DFT results

Compound, Symmetry, Case, Theory, Remark, γ_surf [J/m^2]
Y₅V₂O₁₂ (11̄1), P1̄, -, r²SCAN+U, -, 1.03
CaPoO₃ (110), Pnma, -, DFT (r2SCAN), -, 0.70
Sr3Ca3RhPd2, Pnma, (101) surface, DFT (r2SCAN), -, 0.57
TiPd8, I4/mmm, (411) surface, DFT (r2SCAN), -, 1.76
Cu3TiO4, P2/m, (100) surface, r²SCAN+U, may be polar, 0.82
ZrTiC, F-43m, (211) surface, DFT (r2SCAN), -, 2.35
BaMgSe₂ (101), Pnma, -, DFT (r2SCAN), -, 0.43
AgCo₂O₄ (001), P2/m, -, DFT (r2SCAN), -, 0.82
Al₈F₂₅ (112), P4̄2m, -, DFT (r2SCAN), may be polar, 0.92
BaPbSe₂ (111), C2/c, -, DFT (r2SCAN), -, 0.35
ordered Na₀.₅Li₁.₅CdIn₂S₅ (102), P2₁, -, r²SCAN+rVV10, may be polar, 0.54
Al₂SiSe (210), Pna2₁, -, DFT (r2SCAN), -, 0.72